Computed values

## Ir substituting for Al at the Σ5 (310)[001] symmetric tilt grain boundary in CsCl-type IrAl, substituting on the most compressed Al site, one antisite atom per 0.85 nm²
r2SCAN meta-GGA results
remark: not checked against measurements
segregation energy relative to a substitutional site in bulk IrAl (negative = favorable segregation): -0.04 eV

## Cl substituting for Al at the metastable form of the coincidence interface of IrAl(110) with O-terminated α-quartz SiO2(0001), 1 solute per 1.27 nm², 10:6 surface unit cell match, twist angle 0°, SiO$_2$ strain 1.4% and -0.6%
r2SCAN meta-GGA results
remark: not checked against measurements; an idealized interface, with no sites tried inside the SiO2; the partner has distorted; the clean interface may be only metastable; the host has moments that may be an artifact; the solute relaxes over 1 Å off that site
E$_{seg}$,min (from a substitutional site in bulk IrAl, negative if bound): -4.05 eV

## substitutional Cl on Al sites at the IrAl(110)/TaN(0001) interface (WC-type TaN, Ta-terminated), 1 solute per 1.14 nm², 9:16 surface unit cell match, twist angle 5.9°, TaN strain -0.4% and -4.2%
RPBE results
remark: not checked against measurements; an idealized interface, with no sites tried inside the TaN
E$_{seg}$,min (from a substitutional site in bulk IrAl, negative if bound): -1.94 eV